Simulation summary

Task: estimate the r²SCAN result for Sn₃CaO₄ in No. 190.
Answer: harmonic average of the effective mass of holes over crystal directions 1.501 mₑ

Q: What does r2SCAN+D4 give for Sr3CaZn2 in P4/mmm?
A: The near-Fermi-level density of states (DOS, window half-width ≈ 0.2 eV) is 0.822 states/eV per atom.

Task: estimate the GGA-PBEsol result for V4N2PAs in P-6m2.
Answer: formation enthalpy -0.97 eV atom⁻¹

Q: What does PET-OMat-S (machine-learned potential) give for NiZrP in No. 187?
A: The c44 is 111.6 GPa, the ν (Hill average) is 0.267, the polycrystalline longitudinal sound velocity is 6.733 km s⁻¹, the shear sound speed (polycrystalline) is 3.795 km s⁻¹ and the ΘD (elastic) is 511.8 K.

Task: estimate the HSE result for InZn₂CuSr in No. 44 (at the lattice parameters of SrAgZn₂In).
Answer: calculated E_gap 0.00 eV

Task: estimate the HSE12 result for Ni₇Ge in No. 225 (+3.6% biaxial strain parallel to (001)).
Answer: calculated E_gap 0.00 eV

Task: estimate the WC result for CoFe₃Nb₂ in No. 166.
Answer: magnetic moment per atom 0.41 μB/atom

Q: What does r²SCAN give for Y₂ZnO₄ in No. 227 (remark: without LO-TO splitting)?
A: The highest optical phonon frequency at Γ is 558 cm^-1.

Q: What does N12 give for Hg₅CdS₂Te₄ in No. 156?
A: The formation enthalpy is -0.13 eV atom⁻¹.

Task: estimate the GGA-PBEsol result for VLiBeO₄ in No. 82 ((100) in-plane biaxial strain of +2.25%, no out-of-plane cell relaxation).
Answer: frequency of the lowest Γ-point optical mode (negative values denote imaginary frequencies) 207.2 cm^-1, average electronic part of the relative permittivity 3.470 and directionally averaged long-wavelength refractive index 1.863

Task: estimate the PBEsol0 result for K₂RbNaOI₂ in No. 107.
Answer: calculated E_gap 3.13 eV

Q: What does TASK give for MgZn3S3Te in Pmn21?
A: The calculated direct band gap is 3.838 eV.